crystal  functional  remark  transition-state N–Si bond length for the bond being broken [Å]  magnitude of the TS imaginary frequency with the slab atoms held fixed [cm⁻¹]  q_ads(TS), net Bader charge [e]  E_ZPE(TS) − E_ZPE(IS) [eV]
the reaction SiBr2N(CH3)2* → N(CH3)2* + SiBr2* on Si-terminated HfSi(210) (axes b < c < a)  rev-vdW-DF2  the barrier may be far too high, as the path may not begin at the reactant's lowest pose  2.65  147  -1.04  -0.04